First-principles data

With PBEsol on r²SCAN geometries, we obtain for a Rh atom occupying a Ni lattice site (RhNi) in nickel monoaluminide (NiAl) in Pm-3m, #221 (element-rich limits at μ_i = μ_i(pure element) or where a vacancy formation energy reaches zero, other compounds neglected) (remark: not checked against measurements) an E_sol(Rh), Ni-rich, μ_Rh = E_bulk(Rh) of -0.57 eV and an E_sol(Rh), Al-rich, μ_Rh = E_bulk(Rh) of -1.69 eV.
With r2SCAN, we obtain for substitutional Na (NaTa) in tantalum metal (Ta) in Im-3m, #229 (remark: not checked against measurements) a dissolution energy of Na, referenced to bulk Na of 3.45 eV.
With r2SCAN, we obtain for interstitial F (F_i) in copper (Cu) in Fm-3m, #225 (F absorbed from F2 gas into its preferred site, coordinated to 6 Cu) (remark: not checked against measurements) an energy of solution ΔE_sol (ZPE not included) of 0.18 eV and a heat of solution with zero-point correction of 0.21 eV.
Calculations on interstitial P (P_i) in titanium aluminide (TiAl) in P4/mmm, #123 (most stable position, P coordination: 4 Ti + 2 Al, P source: P2(g)) with r2SCAN (remark: not checked against measurements; run without spin, though r2SCAN would give the crystal moments) yield an energy of solution ΔE_sol (ZPE not included) of -0.03 eV and a heat of solution with zero-point correction of 0.03 eV.
Calculations on interstitial Ag (Ag_i) in tantalum mononitride (TaN) in P-6m2, #187 with RPBE on r²SCAN geometries (remark: not checked against measurements; a lower, disordered structure isn't counted; it pushes an atom of N off its site) yield a dissolution energy of Ag, referenced to bulk Ag of 13.63 eV.
Calculations on one H2O molecule in organosilicate glass (SiCOH) with 25% of the bridging O atoms replaced by CH2 (Si32C16O48H32 supercell) (lowest-energy site in one cell, centered 2.19 Å from the nearest atom of the pristine glass, shortest contact H–O 1.96 Å) with r²SCAN+rVV10 (remark: not checked against measurements; the glass is a bond-switching model) yield a ΔE_sol (free gas → dissolved state, negative if exothermic) of -0.53 eV and a ZPE term in the dissolution energy of 0.09 eV.
Calculations on F bound to the Ti vacancy in TiAlN2 in I4_1/amd, #141 (F next to 2 Ti and 5 N and 1 Al, one Al atom moved from its own site to a site of Ti, including the vacancy's formation, F taken from HF with release of H2, removed Ti referred to the pure element) with r²SCAN+rVV10 on rescaled r²SCAN geometries (remark: not checked against measurements) yield an energy of solution ΔE_sol (ZPE not included) of 5.45 eV and a ΔE_sol (with r2SCAN ZPE correction) of 5.41 eV.
Calculations on one H2O molecule in SiO2 glass (lowest-energy site in one cell, centered 2.82 Å from the nearest atom of the pristine glass, shortest contact H–O 2.39 Å) with r²SCAN+rVV10 (remark: not checked against measurements; a learned potential made the glass) yield a ΔE_sol (free gas → dissolved state, negative if exothermic) of -0.54 eV and a ZPE term in the dissolution energy of 0.06 eV.